1. Zr₂HfN₃ [No. 8]: PET-OMAD-S (machine-learned potential) bulk modulus 231 GPa
2. wurtzite CdSe [No. 186]: BLYP bulk modulus 39 GPa [experimental value: bulk modulus 53.2 GPa (ultrasonics)]
3. In2AlAs3 [P3m1]: PBEsol bulk modulus 60 GPa
4. ordered HgS₀.₅Se₀.₅ [No. 156]: PET-MAD-S 1.6 (machine-learned potential) bulk modulus 50 GPa